Computed values

α-cristobalite SiO2(101) with 4.9 single silanols per nm², etch step (*O)2SiF2 + MeOH(g) → (*O)SiF2(OCH3) + *OH (MeOH breaking the Si-O back bond; once the site has reacted with 1 HF), 1.63 nm² cell
functional: rev-vdW-DF2//r2SCAN+rVV10
remark: r2SCAN+rVV10 missed its lab check on barriers; a higher saddle may lie on the way
activation barrier (from the adsorbed state): 1.20 eV
transition-state energy (relative to the separated reactants): 0.44 eV
reverse barrier: 0.47 eV